formula & symmetry & observed & functional & remark & E_f [eV atom⁻¹] \\
\hline
YTaN2 & P63/mmc & - & MACE-MPA-0 (machine-learned potential) & - & -1.5 \\
BeAgVO4 & I-4 & - & DFT-PBEsol & - & -2.0 \\
Ba3AlO & Pm-3m & - & hybrid DFT (HSE06) & - & -1.1 \\
MgZrSb & P4/nmm & - & rSCAN & - & -0.6 \\
Nb2Ga & I4/mmm & - & MS-PBEl & - & -0.2 \\
TaVIn & Imma & - & MACE-MPA-0 (machine-learned potential) & - & 0.2 \\
ordered Mg0.25Zn0.25Cd0.5S0.75Se0.25 & Cm & - & vdW-DF-C09 & - & -1.0 \\
Cr4Pd & Fmmm & - & DFT-PBEsol & - & 0.1 \\
Ni2PdIn & P4/mmm & - & DFT-PBEsol & - & -0.2 \\
CaAu2P & Cm & - & PET-OMat-S (machine-learned potential) & - & -0.6 \\
Hf4AsPTe4 & C2/m & - & BEEF-vdW & - & -0.9 \\
Ga4Al3N5AsP & Cm & - & DFT-PBEsol & - & -0.6 \\
Tl4SbPBi2 & I-4 & - & DFT (r2SCAN) & - & 0.2 \\
InGa2N2As & Imm2 & - & MACE-MPA-0 (machine-learned potential) & doubtful: it relaxed to a cell whose proportions differ from the given one's by over 8% & -0.1 \\
ordered Cs0.25Rb0.25K0.5CdAs & C2/m & - & optB88-vdW & - & -0.5 \\
SrCu2O2 & I41/amd & - & r2SCAN+rVV10 & - & -1.6 \\
K2Na2HgAs2 & R-3m & - & DFT (LDA) & - & -0.5 \\
ordered Ga0.5Al0.5As & P2/m & - & DFT (r2SCAN) & - & -0.3 \\
IrAg3 & Pm-3m & - & DFT (r2SCAN) & - & 0.4 \\
ordered Na1.25Li0.75S & Pm & - & DFT (LDA) & doubtful: it includes the strain energy of another functional's geometry & -1.2 \\
ordered W0.5Mo0.5S0.5Se1.5 & Pmn21 & - & DFT (LDA) & doubtful: it includes the strain energy of another functional's geometry & -0.8 \\
Zr2As & P4/nmm & - & DFT-PBEsol & - & -1.0 \\
WVS3Se & P3m1 & - & SCAN+rVV10 & - & -0.9 \\
HfInSe2 & R-3m & - & DFT (r2SCAN) & - & -1.1 \\
Sc6WO12 & R-3 & formation enthalpy = -6577.2 kJ/mol & hybrid DFT (HSE06) & - & -3.4 \\
NbPt2 & I4/mmm & - & MACE-MPA-0 (machine-learned potential) & - & -0.7 \\
PbCdSn2Sb4 & I-4 & - & DFT (r2SCAN) & - & 0.0 \\
CaCdBr2 & R-3m & - & DFT (LDA) & doubtful: it includes the strain energy of another functional's geometry & -1.5 \\
Pt3In4 & Cmmm & - & OFR2 & doubtful: it includes the strain energy of another functional's geometry & -0.5 \\
Ba2AgN & R3m & - & DFT-PBEsol & - & -0.3 \\
LaInSe3 & Pnma & - & DFT (r2SCAN) & - & -1.5 \\
Ti3SiN2 & P63/mmc & - & DFT (r2SCAN) & - & -1.5 \\